Computed values

HSE predicts that CsKPb2O3 in C2 has a mean atomic volume of 25.3 Å³/atom.
PET-OMAD-S (machine-learned potential) predicts that Pb2SiS4 in Ama2 has a frequency of the lowest Γ-point optical mode (negative values denote imaginary frequencies) of 26.35 cm⁻¹.
GGA-PBEsol gives Mo<sub>2</sub>Si in I4/mcm a mean atomic volume of 14.2 Å³/atom.
GGA-PBEsol predicts that Ga<sub>2</sub>AlNP<sub>2</sub> in I-4m2 (remark: doubtful) has an ε(0) of 14.4.
GGA-PBEsol predicts that In4AlN5 in I-4m2 (remark: doubtful: the gap is so narrow that the bands may be crossed or inverted) has a calculated min. direct gap of 0.071 eV.
GGA-PBEsol predicts that LiGdPtGe<sub>2</sub> in I-4m2 has a net magnetic moment μ of 1.41 μB/atom.
optB88-vdW gives Al<sub>3</sub>Ga<sub>2</sub>PAs<sub>4</sub> in Imm2 (at 2 GPa) a mean atomic volume of 22.3 Å³/atom.
PET-OMat-S (machine-learned potential) predicts that Pb3Ge2S2Se3 in R3m has an elastic stiffness coefficient c<sub>11</sub> of 67.85 GPa, an elastic stiffness coefficient c<sub>12</sub> of 25.32 GPa, an elastic stiffness coefficient c<sub>13</sub> of 23.07 GPa, an elastic stiffness coefficient c<sub>33</sub> of 36.24 GPa and an elastic stiffness coefficient c<sub>44</sub> of -19.82 GPa.
PET-OMat-S (machine-learned potential) predicts that VWNbC<sub>3</sub> in Imm2 has a bulk elastic modulus of 301 GPa.
HSEsol predicts that IrRhPt<sub>10</sub> in I4/mmm (at 1.5 GPa) has a mean density of states in a window of roughly ±0.4 eV centred on E<sub>F</sub> of 1.078 states/eV per atom.
HSE gives Cd<sub>2</sub>GeTe<sub>4</sub> in I-4 (remark: without LO-TO splitting) a highest-frequency Γ mode without LO–TO splitting of 240 cm⁻¹.
r²SCAN predicts that potassium hexafluorostannate in P-31m has a mass per unit volume of 3.240 g cm⁻³, a mean nearest-neighbour (NN) spacing of 2.125 Å, a lattice parameter a of 6.108 Å, a lattice constant c of 4.931 Å and an average distance from the K site to its 6 nearest neighbors of 2.636 Å.
HSE gives MgIrRhAl in F-43m a mean density of states in a window of roughly ±0.2 eV centred on E<sub>F</sub> of 0.198 states/eV per atom, an average Fermi velocity of 12.19 10⁵ m/s, an isotropic shear modulus μ (Hill approximation) of 113.2 GPa, a Young's modulus (Voigt–Reuss–Hill average) of 283.9 GPa, an elastic stiffness coefficient c<sub>11</sub> of 346.5 GPa and an elastic stiffness coefficient c<sub>12</sub> of 115.9 GPa.
AM05 gives AgAl<sub>7</sub> in P4/mmm (remark: doubtful) a mean density of states in a window of roughly ±0.2 eV centred on E<sub>F</sub> of 0.376 states/eV per atom.
PET-MAD-S 1.6 (machine-learned potential) predicts that Pb<sub>5</sub>S<sub>3</sub>Se<sub>2</sub> in R-3m has a frequency of the lowest Γ-point optical mode (negative values denote imaginary frequencies) of 28.96 cm⁻¹.
evGW0@r2SCAN predicts that A-type lanthanum oxide (+3.6% shear strain between [0001] and [11-20]) has a calculated min. direct gap of 5.862 eV. Experiment gives La2O3 (C-form, Ia-3) an optical gap of 5.6 eV (film, onset of strong absorption, UV absorption edge).